Simulation summary

[vdW-DF2] FePO₄ [C222₁], Al-for-Fe substitution, substitution level 1/4 (remark: not the ground state): net spin moment of the cell = 15 μB, largest spin moment on one atom = 3.938 μB
[PBEsol+D3] In4Ga4Se7Te [P1], neutral Te-on-In antisite (site 4 of 4), 32-atom cell: net spin moment of the cell = 1 μB, largest spin moment on one atom = 0.206 μB
[r2SCAN+rVV10] Bi₂Si₃O₉ [P6₃/m], Cr-for-Bi substitution, substitution level 1/4: net spin moment of the cell = 3 μB, largest spin moment on one atom = 2.825 μB
[EV93] NbCoSi [F-43m], Ni substituting for Co, 1 in 16 (remark: doubtful: the moment doesn't fit the electron count, so bands are partly filled on this k-mesh): net spin moment of the cell = 0.552 μB, largest spin moment on one atom = 0.047 μB
[GGA-PBEsol] Na₃Ag₃Mn₃Te₅S [P3], well-separated dopants (remark: not the ground state): net spin moment of the cell = 30 μB, largest spin moment on one atom = 4.244 μB, interaction energy of the pair (negative for attraction) = -0.035 eV
[r2SCAN+D3(BJ)-ATM] SrGa₂B₂O₇ [Cmcm], N-for-O substitution (site 4 of 4), doped with 7.14% nitrogen: net spin moment of the cell = 1 μB, largest spin moment on one atom = 0.486 μB
[r²SCAN] Y2MnS4 [Cmc21], O substituting for S (site 4 of 4), 1 in 16 (remark: not the ground state): net spin moment of the cell = 20 μB, largest spin moment on one atom = 4.469 μB
[GGA-PBEsol] Sr2SnO4 [Cmce], K substituting for Sr, 1 in 8: net spin moment of the cell = 1 μB, largest spin moment on one atom = 0.202 μB
[PBEsol+U] Ag2AuGaF6 [C2/m], neutral O interstitial, 30-atom cell: net spin moment of the cell = 2 μB, largest spin moment on one atom = 0.651 μB
[HSE] Sr3Al3Ge2SbO14 [P321], Na substituting for Sr, 1 in 6: net spin moment of the cell = 1 μB
[MGGAC] LiNbO₂ [P6₃/mmc], Fe-for-Nb substitution, substitution level 1/8: net spin moment of the cell = 3.003 μB, largest spin moment on one atom = 3.379 μB
[LDA] 4H-SiC, Na-for-Si substitution (site 2 of 2), substitution level 1/16 (remark: doubtful): net spin moment of the cell = 0.331 μB, largest spin moment on one atom = 0.041 μB